According to DFT (r2SCAN), orthorhombic Al4 Ir1 Mn1 in Pmmm has a largest atomic moment of 2.56 μB, a magnetisation of 0.00 T, a size of the spin polarisation at Fermi level of 0.00 % and a lead of parallel spins over the best other order of -95 meV per magnetic atom.
According to r2SCAN+rVV10, TeSe2 in P-3 has a formation energy of 0.0 eV/atom.
When SiC (4H, P63mc) is measured, the thermal conductivity is 5 W/(cm K). At the Boltzmann equation in r2SCAN level, 2H-SiC in P63mc shows a share of the lattice thermal conductivity that is tunnelling between modes at 300 K by the Boltzmann equation in r2SCAN of 0.00 %, a ratio of the best direction's lattice thermal conductivity to the worst's at 300 K by the Boltzmann equation in r2SCAN of 1.17, a lattice thermal conductivity in its worst direction at 300 K by the Boltzmann equation in r2SCAN of 428.99 W/(m K), a mean width of the phonons, as a share of their frequency, at 300 K by the Boltzmann equation in r2SCAN of 0.10 % and a mean lattice thermal conductivity in r2SCAN at 300 K of 477.55 W/(m K).
At the r2SCAN+rVV10 level, monoclinic S1 Se3 Sn4 in Pm (temperature: 300) shows a lattice thermal conductivity along c at 300 K by the Boltzmann equation in r2SCAN of 0.82 W/(m K).
At the DFT (r2SCAN) level, tetragonal Na4 O1 Pd2 in I4/mmm shows a density of 4.73 g/cm³, an energy above competing phases of 76 meV/atom, a cohesive energy of 2.78 eV/atom and a states at Fermi level of 0.18 per eV per atom.
At the r2SCAN+D4 level, trigonal aluminum vanadate in P3$_{1}$21 shows a density of 2.64 g/cm³.
According to hybrid DFT (HSE06), Sn2TeBr2 in R-3m has a computed band gap of 1.6 eV.
According to full matrix elements in PBEsol, on HSE06's bands, monoclinic Al2 Ga2 In1 Sb5 in C2 (carriers: holes) has a hole mobility from full matrix elements of 700 cm²/(V s).
At the hybrid DFT (HSE06) level, tetragonal Cu7 O9 Sr2 in P4$_{2}$/mmc shows a computed least direct gap of 2.13 eV, a density of 6.15 g/cm³ and an energy above competing phases of 76 meV/atom.
According to r2SCAN+rVV10, hexagonal lithium vanadium disulfide in P6$_{3}$/mmc has a bulk modulus of 65 GPa.
At the DFT (r2SCAN) level, MgHf3C2N2 in R-3m shows a formation energy of -1.3 eV/atom.
According to hybrid DFT (HSE06), InO(NO3) in R-3 (carriers: electrons) has a least vertical distance from the electrons' band to the next, near its edge, in HSE06 of 1.56 eV, a least vertical distance from the electrons' band to the next, near its edge, in HSE06, up to 5 eV of 1.56 eV and a limited density-of-states mass of the electrons in HSE06 of 0.75 mₑ.
At the DFT (r2SCAN) level, triclinic As4 Fe6 O15 in P-1 shows a bulk modulus of 54 GPa.
At the DFT (r2SCAN) level, cubic B1 Be1 Ga1 in F-43m shows a magnetic moment of 0.0 μB/atom.
According to DFT (r2SCAN), cubic Al3 Ba2 Ga3 O12 Sr2 Te1 in P23 has a shear modulus of 33 GPa and a Young's modulus of 88 GPa.
At the r2SCAN+rVV10 level, monoclinic trinickel tetraselenide shows a bulk modulus of 87 GPa.